Computed values

Crystal, Symmetry, Functional, Remark, Mixing enthalpy with respect to P63mc BeO and P63mc MgO [meV per atom]
MgBe₃O₄, "Cm, No. 8", MS0, -, 144.1
MgBeO2, Pmc21, BLYP, doubtful: it includes the strain energy of another functional's geometry, 81.26
Mg₃BeO₄, "P6₃mc, No. 186", BLYP, doubtful: it includes the strain energy of another functional's geometry, 60.27